Calculated properties

Compound  System  Functional  Remark  Change in zero-point energy on sublimation [kJ/mol]
solid Os(tfac)2(CO)2  hypothetical molecular crystal built by substitution in the Ru analogue's structure, P-1, 2 f.u. in the primitive cell, crystallographic disorder replaced by an ordered arrangement  rev-vdW-DF2  this method missed its lab check on differences between like compounds  -2.7
Os3(CO)9Se2 in the solid state  crystalline molecular solid, P-1 symmetry, primitive-cell Z = 2  rev-vdW-DF2  this method missed its lab check on differences between like compounds  -3.2
solid C10H24Cl2GeN6 (SMILES CN(C)C(=[N][Ge]([Cl])([Cl])[N]=C(N(C)C)N(C)C)N(C)C)  crystalline molecular solid, P21/c symmetry, primitive-cell Z = 4  rev-vdW-DF2  this method missed its lab check on differences between like compounds  -4.3
solid Os(C9H5F3N3)2(CO)2 (C9H5F3N3 has SMILES FC(F)(F)c1cc(-c2ccccn2)[n-]n1)  disordered molecular crystal modeled as ordered, space group P2/c, 4 formula units in the primitive cell  rev-vdW-DF2  this method missed its lab check on differences between like compounds  -3.3
solid Y(thd)3(bipy)  molecular crystal, SG P-1, 2 f.u./primitive cell, hypothetical packing modeled on the Dy analog  rev-vdW-DF2  this method missed its lab check on differences between like compounds  -5.6